Computed values

Crystal & Space group & Case & Method & Remark & Result \\
\hline
ruthenium (10-10) surface, bare before adsorption, with 17.4 × 10¹⁴ F atoms/cm² adsorbed & - & reaction HF(g) → F(surface) + 1/2 H2(g), cell area 0.92 nm² & r2SCAN+rVV10 & this method missed its lab check; a rebuilt layer, which a real surface needn't reach; its electronic state is in doubt; r2SCAN+rVV10's magnetism here may be an artefact & ΔEr averaged over coverage from 0 to this value -0.20 eV \\
AlN(10-10), with one F on each top Al and one H on each top N & - & N atom (bonded to 2 C and Hf, and to Al of the surface) of intact adsorbed Hf(NMe2)4, coverage = 1.08/nm2 & r2SCAN ΔSCF on r2SCAN+rVV10 geometries & not checked against measurements & N 1s BE shift from N attached to 2 C and one Hf in TDMAHf vapor 1.10 eV; nitrogen 1s chemical shift (initial-state part, relative to nitrogen bonded to 2 C and Hf in TDMAH vapour) 2.07 eV; final-state contribution to the N 1s binding energy shift relative to N bonded to 2 C and Hf in gas-phase Hf(NMe2)4 -0.97 eV \\
α-cristobalite SiO2(101) surface with 4.9 single silanol groups per nm² & - & band of the Si-O stretch of OH bonded to Si (mixed with the motion of the slab's own bonds; bend of OH bonded to Si; the higher in wavenumber of 2 such; 4 modes per cell) at the reacting site after the step Zn-O-H* + HfCl4 → Zn-O-HfCl3* + HCl (earlier: ZnMe2 binds at O-H and loses Me as CH4, then H2O replaces the grafted group's Me with OH, releasing CH4), simulation cell of 1.6 nm² & r2SCAN+rVV10 & such values missed their lab check in r2SCAN+rVV10; the product may have lower forms & ω_harm (lowest mode of the band) 902 cm⁻¹; maximum harmonic wavenumber among the band's modes 987 cm⁻¹ \\
β-gallium(III) oxide & - & Se(O), O sublattice position coordinated by 3 Ga atoms, mean separation 1.91 Å, total spin magnetization 1 μB (charge state +3), 0 μB (charge state +2) & DD-r2SCAN & one charge is never the lowest (negative U) & (2+/3+) charge transition level above the VBM 1.39 eV; (2+/3+) charge transition level below the CBM 4.15 eV \\
amorphous Al2O3 sandwiched between W(110) electrodes with 6.2 additional O atoms/nm² & - & added Si atom (bonded to 4 O at 1.60 to 1.66 Å; 3.1 Å into the amorphous Al2O3 from the electrode's outer plane) at Si on Al's site (3.1 Å into the amorphous Al2O3 from the electrode's outer plane) in a stack & LAK ΔSCF on r2SCAN geometries & atoms' shifts narrowly missed their lab check; one small model of the interface; the stack has a lower, rebuilt form; includes a wider rearrangement of the stack; the oxide's binding energies are probably too high & Si 2p core-electron binding energy (CEBE) from the Fermi level, with one-line calibration to experiment 103.64 eV \\
hexagonal La2O3 & P-3m1 & vanadium (V, which isn't a vacancy) on La's site, net spin 1 μB at charge +3 and 0 μB at charge +2 & DD-r2SCAN & - & configuration-coordinate difference ΔQ between the q = +3 and q = +2 equilibrium geometries 3.62 amu^½ Å; largest atom displacement on changing charge state, +3/+2 0.24 angstrom \\
HZO (HfZrO4) & Pc & La(Zr)-Al(Hf) complex, polar orthorhombic phase, Hf and Zr in alternate (001) planes, charge -1, spin 1/2, about C1 symmetry, nucleus: La with 8 O at 2.32 to 2.75 Å, part of the defect, 2.5 Å from the atom with the most spin & PBEsol on HSE06 geometries & this charge is never the stable one & N↑ − N↓ in the atom's Voronoi cell 0.015 electrons \\
extra Ni atom on the Se side of free-standing Janus monolayer WSSe in the 2H phase & - & - & HSE06 & such sites, shapes and spins missed their lab check & vertical distance of Ni above the outermost atomic plane, charge 0 1.00 angstrom; Bader (QTAIM) charge of the Ni atom, q = 0 0.13 e; net spin polarization N_↑ − N_↓ in the -1 charge state 1 μB; nearest-neighbor Ni–Se distance in charge state -1 2.20 angstrom; vertical distance of Ni above the outermost atomic plane, charge -1 1.06 angstrom; Bader (QTAIM) charge of the Ni atom, q = -1 0.03 e \\
bare NiO(100) & - & etch step CH2F2(g) → CH2F (on 1 Ni and 1 O) + F (on 1 Ni) (CH2F2 breaking its C-F bond), 1.38 nm² cell & rev-vdW-DF2//r2SCAN+rVV10 & not checked against measurements; a lower path may exist; no Hubbard U & activation energy Ea, referenced to the adsorbed state 1.95 eV; ΔETS (relative to the separated reactants) 1.65 eV; reverse reaction barrier 1.93 eV; max_(i<j) (Ej − Ei) along the reaction path 1.95 eV \\
corundum (aluminum oxide) & - & Ir(Al), charge +3, spin 3/2, about C3 symmetry, nucleus: O with 3 Al at 1.92 to 2.15 Å and 1 Ir at 1.94 Å, 1.94 Å from the atom with the most spin, mean of 3 alike & DD-PBE0 on HSE06 geometries & - & isotropic hyperfine parameter a for ¹⁷O -2.67 MHz; ¹⁷O dipolar hyperfine coupling T (A∥ = a_iso + 2T) -3.70 MHz; ¹⁷O quadrupole coupling constant -4.86 MHz; N↑ − N↓ in the atom's Voronoi cell 0.094 electrons \\
B-niobium(V) oxide & - & F(i) & DD-RSH-CAM & this charge state isn't settled & shortest F–Nb bond length, q = +5 1.97 angstrom \\
clean (110) surface of GaAs & - & surface Ga atom (bonded to 3 As, and to Cl of the adsorbate; 0.5 Å below the adsorbate-free surface's top heavy atom) beside intact adsorbed ZrCl4, coverage = 0.74/nm2 & r2SCAN on r2SCAN+rVV10 geometries & - & Bader charge on Ga in the ground state 0.76 e; Bader charge on core-ionised Ga, counting the hole's positive charge 0.71 e \\